Q: What does SOGGA give for Fe substituting for Ni (8-fold site) in YbNi5 in P6/mmm (1 in 30) (remark: doubtful: it includes the strain energy of another functional's geometry)?
A: The substitution energy is 0.26 eV.